Computed values

compound	space group	system	method	remark	result
monoclinic ZrO2	P21/c	S on O's site, charge +3, spin 1/2, on the O site with 3 Zr at a mean 2.09 Å, about C1 symmetry, nucleus: O with 4 Zr at 2.07 to 2.30 Å, 2.61 Å from the atom with the most spin	r2SCAN on HSE06 geometries	this charge is never the stable one; in a test radical the isotropic part was over 25% off the all-electron value	¹⁷O isotropic hyperfine coupling constant -5.54 MHz; electron–nuclear dipolar coupling constant T for ¹⁷O (A∥ = A_iso + 2T) -2.89 MHz
monoclinic HfO2	P21/c	Mg on Hf's site next to Ta on Hf's site, charge -2, spin 1/2, about C1 symmetry, nucleus: O with 3 Hf at 2.11 to 2.26 Å and 1 Ta at 2.21 Å, 2.21 Å from the atom with the most spin	r2SCAN on HSE06 geometries	in a test radical the isotropic part was over 25% off the all-electron value	¹⁷O isotropic hyperfine coupling constant -3.29 MHz; electron–nuclear dipolar coupling constant T for ¹⁷O (A∥ = A_iso + 2T) -3.91 MHz
alpha-Al2O3	R-3c	Zn on Al's site next to Zr on Al's site, charge -1, spin 1/2, about C1 symmetry, nucleus: O with 3 Al at 1.81 to 1.94 Å and 1 Zr at 2.10 Å, 2.1 Å from the atom with the most spin	HSE	-	¹⁷O isotropic hyperfine coupling constant 0.87 MHz; electron–nuclear dipolar coupling constant T for ¹⁷O (A∥ = A_iso + 2T) -5.58 MHz; eQV_zz/h at the ¹⁷O nucleus 2.26 MHz; ηQ 0.36; local spin population from Voronoi analysis 0.063 electrons; atomic p spin population ρp (PAW sphere) 0.013 electrons
magnesia	-	complex of N at the O position and Al at the Mg position, charge +1, spin 1/2, about C2v symmetry, nucleus: O with 6 Mg at 2.09 to 2.11 Å, 3.06 Å from the atom with the most spin, mean of 4 alike	PBEsol on HSE06 geometries	-	¹⁷O isotropic hyperfine coupling constant 0.15 MHz; electron–nuclear dipolar coupling constant T for ¹⁷O (A∥ = A_iso + 2T) -1.79 MHz; eQV_zz/h at the ¹⁷O nucleus 0.14 MHz; local spin population from Voronoi analysis 0.009 electrons
tetragonal germania	-	complex of Ga at the Ge position and Al at the Ge position, charge 0, spin 1, about Cs symmetry, nucleus: O with 3 Ge at 1.89 to 1.90 Å, 4.91 Å from the atom with the most spin, mean of 2 alike	PBEsol on HSE06 geometries	not a gapped ground state in this method	¹⁷O isotropic hyperfine coupling constant -1.10 MHz; electron–nuclear dipolar coupling constant T for ¹⁷O (A∥ = A_iso + 2T) -3.23 MHz; eQV_zz/h at the ¹⁷O nucleus 7.06 MHz; local spin population from Voronoi analysis 0.041 electrons
bixbyite indium(III) oxide	Ia-3	complex of interstitial F and Ga at the In position, charge 0, spin 1/2, on the In site with 6 O at a mean 2.18 Å, about C1 symmetry, nucleus: O with 1 Ga at 1.95 Å and 2 In at 2.24 to 2.32 Å, with the most spin	DD-PBE0 on HSE06 geometries	-	¹⁷O isotropic hyperfine coupling constant -51.2 MHz; electron–nuclear dipolar coupling constant T for ¹⁷O (A∥ = A_iso + 2T) -127 MHz; eQV_zz/h at the ¹⁷O nucleus -12.8 MHz; local spin population from Voronoi analysis 0.840 electrons
zircon-type hafnium orthosilicate	-	complex of a Si antisite on the Hf site and P at the Si position, charge 0, spin 1/2, about C1 symmetry, nucleus: O with 1 Si at 1.59 Å and 1 Hf at 2.09 Å, 2.69 Å from the atom with the most spin	DD-PBE0 on HSE06 geometries	-	¹⁷O isotropic hyperfine coupling constant -55.5 MHz; electron–nuclear dipolar coupling constant T for ¹⁷O (A∥ = A_iso + 2T) -5.01 MHz; eQV_zz/h at the ¹⁷O nucleus -2.63 MHz; local spin population from Voronoi analysis 0.049 electrons
cubic yttria	-	complex of Si at the Y position and Ca at the Y position, charge -1, spin 1/2, on the Y site with 6 O at a mean 2.28 Å and the Y site with 6 O at a mean 2.28 Å, about C1 symmetry, nucleus: O with 1 Si at 1.66 Å and 3 Y at 2.52 to 2.68 Å, 2.66 Å from the atom with the most spin	HSE	this charge is never the stable one	¹⁷O isotropic hyperfine coupling constant -33.5 MHz; electron–nuclear dipolar coupling constant T for ¹⁷O (A∥ = A_iso + 2T) -1.86 MHz; eQV_zz/h at the ¹⁷O nucleus -4.01 MHz; ηQ 0.29; local spin population from Voronoi analysis 0.050 electrons; local s-channel spin population (PAW-sphere projection) 0.004 electrons
beta-Ga2O3	C2/m	Al on Ga's site next to Fe on Ga's site, charge +1, spin 2, on the Ga site with 6 O at a mean 2.00 Å and the Ga site with 6 O at a mean 2.00 Å, about C1 symmetry, nucleus: O with 1 Fe at 1.86 Å, 1 Ga at 1.90 Å and 1 Al at 1.99 Å, 1.86 Å from the atom with the most spin	DD-PBE0 on HSE06 geometries	the ground state is unsure	¹⁷O isotropic hyperfine coupling constant -7.69 MHz; electron–nuclear dipolar coupling constant T for ¹⁷O (A∥ = A_iso + 2T) 3.50 MHz; local spin population from Voronoi analysis 0.039 electrons
alpha-quartz silicon dioxide	P3221	Hg at the Si position, charge -1, spin 1/2, about C2 symmetry, nucleus: O with 2 Si at 1.60 to 1.63 Å, 4.66 Å from the atom with the most spin, mean of 2 alike	DD-PBE0 on HSE06 geometries	-	¹⁷O isotropic hyperfine coupling constant -6.53 MHz; electron–nuclear dipolar coupling constant T for ¹⁷O (A∥ = A_iso + 2T) -1.70 MHz; eQV_zz/h at the ¹⁷O nucleus -5.39 MHz; local spin population from Voronoi analysis 0.009 electrons
HZO	Pc	complex of Y at the Zr position and La at the Zr position, polar orthorhombic phase, Hf and Zr in alternate (001) planes, charge -1, spin 1/2, about C1 symmetry, nucleus: O with 1 Hf at 2.06 Å, 1 O at 2.12 Å, 1 Y at 2.23 Å and 1 La at 2.29 Å, with the most spin	HSE	this charge is never the stable one	¹⁷O isotropic hyperfine coupling constant -58.5 MHz; electron–nuclear dipolar coupling constant T for ¹⁷O (A∥ = A_iso + 2T) -89.7 MHz; eQV_zz/h at the ¹⁷O nucleus -9.79 MHz; ηQ 0.30; local spin population from Voronoi analysis 0.551 electrons; local s-channel spin population (PAW-sphere projection) 0.011 electrons
hexagonal La2O3	P-3m1	Cr on La's site, charge -2, spin 5/2, about C1 symmetry, nucleus: O with 1 Cr at 2.03 Å and 3 La at 2.35 to 2.43 Å, 2.03 Å from the atom with the most spin, mean of 2 alike	r2SCAN on HSE06 geometries	this charge is never the stable one; the ground state is unsure; in a test radical the isotropic part was over 25% off the all-electron value	¹⁷O isotropic hyperfine coupling constant -0.54 MHz; electron–nuclear dipolar coupling constant T for ¹⁷O (A∥ = A_iso + 2T) 1.16 MHz